HSE06+D3 run on uvarovite (Cr2Ca3Si3O12) finished: E_f = -3.1 eV per atom [experiment: formation enthalpy -6034.6 kJ/mol, or -3.1272 eV/atom (uvarovite, 298 K)]
vdW-DF3-opt2 run on AlB2-type CrB2 finished: E_f = -0.3 eV per atom [experiment: formation enthalpy -130 kJ/mol (298 K)]